When LaMg3 (Fm-3m) is measured, a = 7.48 Å (BiF3 type (D03)). We ran RPBE on LaMg3 (Fm-3m) and found that its lattice parameter a is 7.594 angstrom.
We ran r2SCAN+rVV10 on the reaction aniline → NHPh* + H* (by N-H scission) on bare Rh(111) (0.99 nm² cell) (remark: this method missed its lab check on barriers; r2SCAN+rVV10's magnetism here may be an artefact) and found that its activation barrier from the adsorbed state is 1.07 eV and its transition-state level, with the zero of energy at the separated reactants is -2.18 eV.